Computed values

Crystal, Symmetry, Method, Volume [Å³ per atom]
Ag1 Mo1 Si2, #11, r²SCAN, 14.9
Bi2 Cu1 In1 O6, #2, HSE06+D3, 12.7
Co1 Hf1 V2, #31, r²SCAN, 14.6
Cu2NbO3, P-1, r²SCAN, 13.2
O4 Ru1 Zr1, #14, r²SCAN, 11.2
Mg1 Mo2 N4 Sr1, #164, r²SCAN, 10.9
Ni1 O4 Si1, #12, r²SCAN+U, 10.6
Cl6 Cs4 Tl1, #128, r²SCAN+rVV10, 35.4